Computed values

| Compound | Symmetry | Functional | Compression modulus [GPa] |
|---|---|---|---|
| Zr3Te2S4 | P-3m1 | DFT-r2SCAN | 24 |